First-principles data

Si-terminated (021) surface of C49-TiSi2 containing one Rh-on-Ti point defect at a depth of 4.2 Å, axes a < c < b | rev-vdW-DF2 (remark: this method missed its lab check on pure metals; the real surface would probably be partly covered by its own adatoms) | substitution energy of Rh for Ti relative to bulk Rh and bulk Ti: 1.76 eV | energy of the impurity at this site relative to the same kind of site 4.5 Å deep (negative means more stable here): 0.02 eV
amorphous In-Ga-Zn-O (In:Ga:Zn = 4:1:1), O atom (bonded to 3 In and 1 Ga; 3.92 Å from the defect) at an O vacancy (charge +2; the missing O was bonded to 2 In and 1 Zn; nearest metals Zn at 1.9 Å, In at 1.9 Å, In at 2.3 Å, In at 3.1 Å and In at 3.2 Å) | r²SCAN (remark: not checked against measurements; a learned potential made the glass; without the cell's charged background, about 0.2 eV higher per unit of positive charge; with the core hole its sign may differ) | initial-state oxygen 1s core-electron binding energy minus its mean value in the film without defects: 0.43 eV | change in the atom's initial-state O 1s binding energy on introducing the defect: 0.32 eV